First-principles data

According to DFT (r2SCAN), tetragonal V3Mo4 intermetallic (I4/mmm) (-0.75% isotropic strain within the (110) plane) has a DOS within ~0.2 eV of E_F of 0.590 states/eV per atom, an E_strained − E_unstrained of 1.807 meV per atom and a direction-averaged in-plane stress σ_ip (positive for tension) of -2.509 GPa.
According to DFT-LDA, tetragonal Y2Pt4ZnGa3 intermetallic (P-4m2) ([110] axis strained by -3.6%, remaining dimensions unchanged) has a DOS within ~0.2 eV of E_F of 0.427 states/eV per atom.